At the r2SCAN level, orthorhombic Ge₃MoN₄ in Pmc2₁ shows a magnetization M of 0.00 μB per atom.
At the r2SCAN level, orthorhombic Zn₂Sr₂SiN₄ in Ccce shows a magnetization M of 0.00 μB per atom.
At the r2SCAN+rVV10 level, rhombohedral Mo₃S₄ in R3̄ shows a magnetization M of 0.00 μB per atom.
At the r2SCAN+rVV10 level, NiAs-type cobaltous sulfide shows a magnetization M of 0.00 μB per atom.
At the r2SCAN+rVV10 level, TiSbTe4 in C2/m (remark: the magnetic order is undecided) shows a magnetization M of 0.01 μB per atom.
According to r2SCAN+U, cubic SnMn₇O₁₂ in Pa3̄ has a magnetization M of 1.45 μB per atom.
According to r2SCAN, tetragonal CoW in P4/mmm has a magnetization M of 0.00 μB per atom.
According to r2SCAN+U, monoclinic PdNiBa₂O₅ in C2/m (remark: the magnetic order is undecided) has a magnetization M of 0.03 μB per atom.
According to r2SCAN+rVV10, monoclinic ScAs₃Se₆ in P2₁/m has a magnetization M of 0.00 μB per atom.
At the r2SCAN+rVV10 level, orthorhombic Nb₂RhO₇ in Pnna (remark: the magnetic order is undecided) shows a magnetization M of 0.10 μB per atom.
According to r2SCAN, orthorhombic germanium disulphide (GeS₂) in Ibam has a magnetization M of 0.00 μB per atom.
According to r2SCAN, Y3HfPt4PbBi3 in I222 has a magnetization M of 0.00 μB per atom.
According to r2SCAN, monoclinic Mo₄Ti₂HfIn₂S₁₄ in P2₁ (remark: the magnetic order is undecided) has a magnetization M of 0.00 μB per atom.
At the r2SCAN+rVV10 level, monoclinic ScFe₂SbS₅ in C2/m shows a magnetization M of 0.00 μB per atom.
According to r2SCAN+U, monoclinic WNi₂O₆ in P2/c (remark: the magnetic order is undecided) has a magnetization M of 0.11 μB per atom.
According to r2SCAN+rVV10, monoclinic InNi₂Sb₃ in P2 has a magnetization M of 0.00 μB per atom.
According to r2SCAN+rVV10, monoclinic Nb₂TaSe₅ in P2₁/m (remark: the magnetic order is undecided) has a magnetization M of 0.00 μB per atom.
At the r2SCAN level, cubic Co₂FeHf₃N in Fd3̄m shows a magnetization M of 0.63 μB per atom.
At the r2SCAN+rVV10 level, triclinic SiTeS₄ in P1 shows a magnetization M of 0.00 μB per atom.
According to r2SCAN, Ni4Pd13Sn3 in Pmm2 (remark: the magnetic order is undecided) has a magnetization M of 0.18 μB per atom.
According to r2SCAN, monoclinic In₅C₃ in P2₁/c has a magnetization M of 0.00 μB per atom.
According to r2SCAN, hexagonal MoLuO₃ in P6₃22 has a magnetization M of 0.00 μB per atom.
At the r2SCAN level, double perovskite IrZnNd₂O₆ (remark: 4f moments left out) shows a magnetization M of 0.00 μB per atom.
At the r2SCAN level, TiV3Pd8 in Pmmm shows a magnetization M of 0.00 μB per atom.